Calculated properties

hydroxylated wurtzite ZnO(0001), with 5.6 bridging OH per nm², surface O atom (bonded to 2 H and Zn; donating 2 H bonds to O; 0.6 Å above the adsorbate-free surface's top heavy atom) beside reacted SiH2Cl2 (split into ClH2Si (on O) and Cl (on Zn)), coverage 0.92 per nm²; r²SCAN ΔSCF on r²SCAN+rVV10 geometries (remark: its lab check passed, but had no case like this; the slab has an unscreened polarization field; other products may be lower); final-state term of ΔE$_B$(O 1s) relative to the substrate peak: 1.79 eV